First-principles data

Calculations on a Ga atom (bonded to 4 O; to 5 O without the defect; 2.38 Å from the defect) at an O vacancy holding one H (charge -1; as H on metal; the missing O was bonded to 3 Ga; nearest metals Ga at 1.9 Å, Ga at 2.4 Å, Ga at 2.5 Å, Ga at 2.7 Å and Zn at 3.4 Å) in non-crystalline InGaZnO4 formed by cooling at 3 kelvin per picosecond with r2SCAN meta-GGA (remark: such values missed their lab check; a learned potential made the glass; it may ionize in a larger cell; metals trap two of the electrons, and in HSE06 such forms are almost never as stable as charge +1) yield a NQCC C_Q for Ga-71 of 31.8 MHz and an electric field gradient asymmetry parameter of 0.40.